Computed values

formula; case; functional; remark; H(298 K) − ΣH(free reactants, 298 K) [kJ mol⁻¹]
reactant complex of the gas-phase abstraction CuCl + H → Cu + HCl; spin-1/2 state; PBE0-D3(BJ)//ωB97X-D3(BJ); not checked against measurements; -124.0
gas-phase MoOCl3···Al(CH3)3 adduct formed prior to ligand exchange to MoO(CH3)Cl2 and Al(CH3)2Cl; spin-1/2 state; PBE0-D3(BJ)//ωB97X-D3(BJ); not checked against measurements; -101.5
the product complex of the gas-phase reaction RuCp2 + SiCl(OSiH3)3 → RuCpCl + Si(OSiH3)3(cyclo[CHCHCHCHCH]); "singlet; second reactant: a molecular model of a chloride; surface modeled: silica"; PBE0-D3(BJ)//ωB97X-D3(BJ); not checked against measurements; 110.0
intermediate formed when SiH4 oxidatively adds to CuCl in the gas phase to afford CuH(SiH3)Cl; spin multiplicity 1, containing both the breaking and the forming bonds; PW6B95-D3(BJ)//ωB97X-D3(BJ); not checked against measurements; -87.4
product complex for the gas-phase protonolysis reaction WOF4 + HCl → WOClF3 + HF; spin-zero state; PBE0-D3(BJ)//ωB97X-D3(BJ); not checked against measurements; -9.0
reactant complex of the gas-phase ligand exchange AlH(CH3)2 + AlH3 → AlH2(CH3) + AlH2(CH3); spin-zero state; PBE0-D3(BJ)//ωB97X-D3(BJ); not checked against measurements; -154.8
reactant complex of the gas-phase reaction Si(CH3)3(N(CH3)2) + SiH3OH → Si(CH3)3(OSiH3) + HN(CH3)2; "singlet; second reactant: a molecular model of a lone silanol, in its smallest model; surface modeled: silica"; PW6B95-D3(BJ)//ωB97X-D3(BJ); not checked against measurements; -33.6
reactant complex of the gas-phase ligand exchange Al(CH3)2Cl + AlCl3 → Al(CH3)Cl2 + Al(CH3)Cl2; spin-zero state; PBE0-D3(BJ)//ωB97X-D3(BJ); not checked against measurements; -140.3
the reactant complex of the gas-phase protolysis SiH3N(CH3)2 + HCOOH → SiH2(N(CH3)2)(OCHO) + H2; singlet; r2SCAN-D4//ωB97X-D3(BJ); not checked against measurements; -40.9
reactant-side complex along the gas-phase abstraction path from BCl3 + SiCl3 to BCl2 + SiCl4; spin-1/2 state; r2SCAN-D4//ωB97X-D3(BJ); not checked against measurements; -24.0
ligand-exchange intermediate for AlCl3(g) + BH3(g) → AlHCl2(g) + BH2Cl(g); spin multiplicity 1, containing both the breaking and the forming bonds; PBE0-D3(BJ)//ωB97X-D3(BJ); not checked against measurements; -93.4
reactant complex of the gas-phase reaction Ru(EtCp)(dmpd) + Si(OH)4 → Ru(OSi(OH)3)(dmpd) + EtCpH; "singlet; second reactant: a molecular model of a silanol, in a model with no Si-H; surface modeled: silica; EtCpH: 1-ethylcyclopentadiene, dmpd: 2,4-dimethylpentadienyl"; r2SCAN-D4//ωB97X-D3(BJ); not checked against measurements; -38.1
ligand-exchange intermediate for GaF3(g) + AlH3(g) → GaHF2(g) + AlH2F(g); spin multiplicity 1, containing both the breaking and the forming bonds; ωB97M-V//ωB97X-D3(BJ); not checked against measurements; -196.2
product complex of the gas-phase ligand exchange Co(tmeda)Cl2 + AlH3 → CoH(tmeda)Cl + AlH2Cl; "quartet; tmeda: tetramethylethylenediamine"; ωB97M-V//ωB97X-D3(BJ); not checked against measurements; -131.9
the reactant complex of the gas-phase reaction Hf(CH3O)(MeCp)2(CH3) + C6H5OH → Hf(OC6H5)(CH3O)(MeCp)2 + CH4; "singlet; second reactant: a molecular model of a phenolic hydroxyl; surface modeled: an oxidised carbon mask, or a resist"; PW6B95-D3(BJ)//ωB97X-D3(BJ); not checked against measurements; -38.0
ligand-exchange intermediate for WF6(g) + TiCl4(g) → WClF5(g) + TiCl3F(g); spin multiplicity 1, containing both the breaking and the forming bonds; PW6B95-D3(BJ)//ωB97X-D3(BJ); not checked against measurements; 47.5